At the Boltzmann transport with scattering in proportion to the density of states (r²SCAN's bands fitted to HSE06's, without spin-orbit coupling) level, chalcopyrite CdSiAs2 [I-42d] (temperature: 300, bands: hse06, doping: 18) shows a thermoelectric power at an electron density of 10¹⁸ cm⁻³ and 300 K for a relaxation time inversely proportional to the density of states of -138 uV/K and a Seebeck coefficient at 300 K and a hole concentration of 10¹⁸ cm⁻³ with a scattering rate proportional to the density of states of 257 uV/K.